Simulation summary

Q: What does DFT (PBEsol) give for the (010) surface of Hg2ZnTe3 [Imm2, orthorhombic] (13.8 Å film)?
A: The electron affinity (EA) is 4.41 eV.

Task: estimate the SevenNet-l3i5 (machine-learned potential) result for Ag substituting for Mg in MgIn2S4 [I41/amd] (1 in 4).
Answer: substitutional energy 2.65 eV

Task: estimate the MACE-MPA-0 (machine-learned potential) result for MnCoPd2 [Pmmm, orthorhombic].
Answer: bulk modulus 156 GPa

Task: estimate the DFT (PBEsol) result for the (11-20) surface of layered alpha-lithium aluminate (5.6 Å film).
Answer: electron affinity (EA) 2.44 eV

Q: What does r2SCAN meta-GGA give for substitutional Au (AuPt) in hcp platinum [P63/mmc, hexagonal] (1 in 36)?
A: The a-axis lattice constant is 2.741 angstrom, the unit-cell edge length c is 4.767 angstrom, the mean distance between the dopant and its 12 nearest neighbours is 2.817 angstrom and the lattice volume change on a per-atom basis is 0.320 %.

Q: What does PBE0@PBE give for the (001) surface of Hg2P3Cl [C2/c, monoclinic] (11.2 Å film)?
A: The electron affinity (EA) is 4.61 eV.

Task: estimate the MACE-MPA-0+D3(BJ) (machine-learned potential) result for SbNbO4 [Pmn21, orthorhombic].
Answer: formation energy -2.15 eV per atom

Task: estimate the HSE06@PBE result for the (010) surface of Ga3AlAs2P2 [Cm, monoclinic] (7.9 Å film).
Answer: electron affinity (EA) 3.83 eV